Formula, System, Method, Distance between the N and O atoms of the bond being broken [Å], N-O Mayer bond order (breaking bond), Length of the developing rhodium–oxygen bond [Å], Mayer bond order between the bond-forming Rh and O atoms
the transition state of the gas-phase oxygen transfer RhH(PF3)3 + N2O → RhH(O)(PF3)3 + N2, singlet path, ωB97X-D3(BJ), 1.65, 0.53, 2.30, 0.42